Crystal; Space group; System; Theory; Substitution energy E_sub [eV]
IrO2; P42/mnm; H substituting for O, 1 in 16; GGA-PBE; 2.7